Simulation summary

According to PBEsol, Ni₂FeMn [Pmmm] (ε_[001] = +1.5%, uniaxial) (remark: not the ground state) has an average lateral strain of -0.272 %.